one-shot HSE06 on r2SCAN+rVV10 orbitals and geometries predicts that a free-standing (100) slab of antipolar orthorhombic (Pbca) ZrO$_{2}$ with 6 cation layers (orientation given for a 10.1 × 5.3 × 5.1 Å bulk cell, each surface carrying 2 adsorbed HCl per 27 Å²) (remark: this method missed its lab check; sensitive to the arrangement of H; the k-mesh can miss a band edge) has an ionisation energy (from the bulk band edge, mean of both faces) of 9.61 eV. HSE06 on r2SCAN+rVV10 geometries predicts that a t-HfO$_{2}$ (110) slab in vacuum (P42/nmc, 4 cation layers) (pristine surface, fixed symmetry, indexed using lattice parameters 3.6, 3.6 and 5.2 Å) (remark: this method missed its lab check; keeps its phase only while its symmetry is held; the k-mesh can miss a band edge) has an ionisation energy (from the bulk band edge, mean of both faces) of 9.09 eV. HSE06 on r2SCAN+rVV10 geometries gives a t-Hf$_{0.5}$Zr$_{0.5}$O$_{2}$ (112) slab in vacuum (P42/nmc, 8 cation layers) (1 HF adsorbed on each side of the slab per 37 Å² cell, Hf and Zr on alternating planes, indexed to a 3.6 × 3.6 × 5.2 Å bulk cell) (remark: not checked against measurements; it may have no barrier to the lower form; sensitive to the arrangement of H; only metastable; the k-mesh can miss a band edge) an ionisation energy (face with the higher vacuum level) of 9.14 eV, an ionisation energy (face with the lower vacuum level) of 9.02 eV, an electron affinity (face with the higher vacuum level) of 3.52 eV, an electron affinity (face with the lower vacuum level) of 3.40 eV and a calculated band gap (counting any surface states) of 5.62 eV.